r²SCAN predicts that Cs2CuAuC4 (P4/mmm) has a me* of 0.41 m0.

vdW-DF3-opt2 gives CSe2 (Pbcn) (remark: doubtful) a me* of 1.45 m0.